Task: estimate the SOGGA result for MgCdZn3O5 (Imm2).
Answer: heat of formation -1.6 eV/atom